## α-cristobalite SiO₂(101) surface with 4.9 single silanol groups per nm², band of the O-H stretch of weakly hydrogen-bonded OH bonded to Si (one mode per cell) at the reacting site before the step O-H* + InMe3 → O-InMe2* + CH4, simulation cell of 1.6 nm²
r²SCAN+rVV10 results
mean length of the stretching bonds: 0.968 Å
Cartesian force constant between the bond's two atoms (along the bond): 47.1 eV/Å²
hydrogen-bond length from H to O: 2.30 Å

## wurtzite AlN co-doped with Mg (8.33% of cation sites) and Si (8.33% of cation sites), (0001) film, 0% biaxial strain, one Al₄₀Mg₄Si₄N₄₈ SQS
DFT (r2SCAN) results
remark: the same calculation in r2SCAN+rVV10 missed its lab check
electromechanical coupling kt²: 6.5 %

## the reaction NH3* → NH2* + H* on Ir(111) precovered with 1.9 (EtCp) per nm², 1.61 nm² cell
harmonic transition-state theory on rev-vdW-DF2 results
remark: this method missed its lab check on clean surfaces' barriers
log10 of the forward rate constant in s⁻¹ (200 °C): 1.6
log10 of the forward rate constant in s⁻¹ (300 °C): 3.5
log10 of the forward rate constant in s⁻¹ (400 °C): 4.8
log10 of the backward rate constant in s⁻¹ (300 °C, per site at unit coverages): 6.8

## gaseous RuH(OSi(CH3)(OSiH3)2)(C2H5)Cp(CO)
ωB97X-D3(BJ) results
remark: a species has a lower, rearranged form
dipole moment: 5.40 D

## Si(100)-(2×1), with one F on each dimer atom, etch step (*Ge)2SiF2 → the surface without it + SiF2(g) (SiF2 leaving; once the site has reacted with 1 F2; Ge in place of three of the site's Si neighbours), 1.18 nm² cell
HSE06-D3(BJ)//r²SCAN+rVV10 results
remark: r2SCAN+rVV10 missed its lab check on desorption
reaction energy (to the separated products): 2.97 eV
desorption energy of the gaseous product: 0.44 eV

## cubic NiAl intermetallic in Pm-3m, nickel self-interstitial
DFT (r2SCAN) results
remark: this method missed its lab check on diffusion in compounds
migration barrier: 0.24 eV
activation energy of diffusion, formation plus migration (stoichiometric crystal at 300 °C): 4.28 eV

## reaction PH2(CH=CH2)(g) + e⁻ → PH2(g) + C2H3⁻(g)
CCSD(T)//ωB97X-D3(BJ) results
remark: not checked against measurements
thermochemical threshold energy at 0 K: 2.74 eV

## clean TiN(100) surface, reaction SiH3(NSi2H6) → SiH2(NSi2H6)* + H*, supercell area of 1.16 nm²
r²SCAN+rVV10 results
Si-H distance at the transition state (a bond that the reaction breaks): 3.23 Å
lower bound on the transition state's imaginary frequency: 344 cm-1

## O vacancy with added 2 F near the interface of SiO2 on Si(001) (model 2), 0.2 Å deep in a-SiO₂, measured from interface 1
DFT (r2SCAN) results
remark: one site in one model; not checked against measurements
binding energy (positive if bound) relative to 2 free F atoms (charge 0 before and after): 10.62 eV
binding energy (positive if bound) relative to 2 free F atoms (Fermi level at the VBM of Si): 10.62 eV
binding energy (positive if bound) relative to 2 free F atoms (Fermi level at mid-gap of Si): 10.62 eV
binding energy (positive if bound) relative to 2 free F atoms (Fermi level at the CBM of Si): 10.62 eV

## aqueous conversion of [Pd(C2H7NO)(H2O)2]²⁺ (square planar, singlet, ligand bound by 1 alcohol OH and 1 amine N, protonated at coordinated alcohol O) to [Pd(C2H7NO)(H2O)3]²⁺ (square planar, singlet, ligand bound by 1 amine N, protonated at alcohol O), balanced by liquid water; ligand, in any protonation state: ethanolamine
ωB97M-V/SMD//B3LYP-D4 with no outer waters results
remark: not checked against measurements
standard Gibbs energy change at 25 °C: 11.4 kJ/mol

## layered hexagonal (held flat) Al0.75Sc0.25N with La on 8.33% of the cation sites, clamped to the wurtzite phase's (0001) plane at +3% biaxial strain, one quasi-random Al32Sc12La4N48 cell
DFT (r2SCAN) results
remark: not checked against measurements
lattice constant a: 3.395 Å
lattice constant c: 4.541 Å

## B–Te pair (neutral atoms, isolated), lowest electronic state found, relative to the separated-atom limit
scalar-relativistic r²SCAN results
remark: not checked against measurements
interaction energy (0.45 Å apart): 773.4 eV
interaction energy (0.5 Å apart): 582.5 eV
interaction energy (0.6 Å apart): 336.8 eV
interaction energy (0.7 Å apart): 201.6 eV
interaction energy (0.8 Å apart): 125.5 eV
interaction energy (0.9 Å apart): 80.85 eV

## HfSiO4 in I41/amd, Mn on Hf's site, in its lowest form at each charge
DFT (r2SCAN) results
remark: the supercell may bias an open shell's anisotropy; not checked against measurements
slope of the formation energy with tensile biaxial strain in the (001) plane (charge -1, Fermi level at the valence band top): 170 meV/%
slope of the formation energy with tensile strain under uniaxial stress along [100] (charge -1, Fermi level at the valence band top, minimum over orientations): 62 meV/%
slope of the formation energy with tensile strain under uniaxial stress along [100] (charge -1, Fermi level at the valence band top, maximum over orientations): 100 meV/%

## gaseous InH2(tBu)⁺, doublet, cation of: (tert-butyl)dihydridoindium
ωB97X-D3(BJ) results
zero-point energy: 3.594 eV

## interstitial O in amorphous In-Ga-Zn oxide (In:Ga:Zn = 1:3:6), mean over sites
hybrid DFT (HSE06) results
remark: a learned potential made the glass; not checked against measurements, and a related check on crystals missed
transition level above valence band (0/-2): 1.45 eV

## H-covered In0.5Ga0.5P(001)-2×2, band of the P-P stretch of PH2 bonded to P (mixed with the motion of the slab's own bonds; one mode per cell) at the reacting site after the step PH3(g) + H* → PH2* + H2(g) (at a surface P atom; with one H on each dimer), simulation cell of 1.3 nm²
r²SCAN+rVV10 results
remark: not checked against measurements; the product may have lower forms
infrared intensity (per cell, field normal to the surface): 0.1 km/mol

## wurtzite GaN co-doped with Zn (16.7% of cation sites) and Sn (16.7% of cation sites), zero external stress, random alloy modelled by one Ga₃₂Zn₈Sn₈N₄₈ SQS
DFT (LDA) results
remark: not checked against measurements; the gap is narrow, which makes responses unsure
static permittivity perpendicular to c (at fixed strain): 11.51
static permittivity along c (at fixed strain): 12.69

## polar orthorhombic HfO₂ (space group Pca2_1) with 3.12% of the cations replaced by Lu and 3.12% by Nb, unstressed, one Hf₃₀LuNbO₆₄ special quasi-random structure, single-domain, long axis labelled 1, positive 3 along the polarization relative to the fluorite parent phase
r²SCAN+rVV10 results
remark: not checked against measurements
elastic constant C44: 97 GPa
elastic constant C55: 98 GPa
elastic constant C66: 140 GPa

## aqueous cleavage of the Al-N bond of Al(OH)2(H2O)-NHAl(OH)2(H2O) (a cluster model of AlN) by H2O2 (keeping its O-O bond), plus 3 explicit H2O, etchant conc. 1 M, route beginning with attachment of the incoming group to the metal
ωB97M-V/SMD//B3LYP-D4 results
remark: this method missed its lab check; the change with temperature is unreliable; the metal has fewer neighbors than in many solids, so may react far more easily than its film; the metal may hold too few waters; ωB97M-V's barriers on metals are below measured ones; forms with a further bridge, which can be much lower, were left out
Gibbs energy barrier at 80 °C (largest rise from the reactants or any minimum reached first): 66.7 kJ/mol
log10 of the Eyring rate per bond in s⁻¹ (80 °C, 1 mol/L of etchant): 3.0

## the gas-phase reaction Si(CH3)3(OC(CF3)(CHC(CF3)(O))) → Hhfac + Si(CH2)(CH3)2, Hhfac: hexafluoroacetylacetone (enol)
RPBE//PBE0-D3(BJ) results
remark: not checked against measurements
reaction enthalpy at 298 K: 227.9 kJ/mol

## Al5Mo in R-3c, interstitial Mo
RPBE results
remark: the same calculation in r2SCAN missed its lab check on diffusion in compounds; its lowest form is Mo on Al's site plus Al interstitial; a lower path may exist
migration barrier counted from the lowest metastable state on its path (along c): 0.68 eV
saddle-point energy relative to the unreconstructed defect (along c): 0.29 eV

## reaction Ru(acac)3* → Ru(CH3C(O)CC(CH3)O)(acac)2* + H* on Al-terminated RuAl(100), acac: acetylacetonate
harmonic transition-state theory on RPBE//rev-vdW-DF2 results
remark: a much lower path may exist
log10 of the forward rate constant in s⁻¹ (200 °C): -18.7
log10 of the forward rate constant in s⁻¹ (300 °C): -13.5
log10 of the forward rate constant in s⁻¹ (400 °C): -9.9
log10 of the reaction probability per collision from the gas (300 °C): -27.9

## H₂S on defective single-layer MoS₂ (unsupported), with 1 in 16 S sites of the top S layer vacant, molecular adsorption, coverage 0.72 nm⁻²
r²SCAN+rVV10 results
shortest bond from adsorbate S to surface Mo: 2.43 Å
largest change in S-H bond length on adsorption: 0.050 Å

## aqueous cleavage of the In-N bond of [In(OH)3-NH2]⁻ (a cluster model of InN in an alkali) by water, extra explicit H2O: 3, medium: pure water, reaction: hydrolysis
B3LYP-D4/C-PCM results
remark: this method missed its lab check; the metal has fewer neighbors than in many solids, so may react far more easily than its film; the metal may hold too few waters; ωB97M-V's barriers on metals are below measured ones
Gibbs energy rise at 25 °C (between the two points that set ωB97M-V's barrier): 28.4 kJ/mol